PBE run on Hf1 Si2 Ti1 in Pmn21, (1 0 0) face, t_film = 5.5 Å finished: vacuum work function = 3.97 eV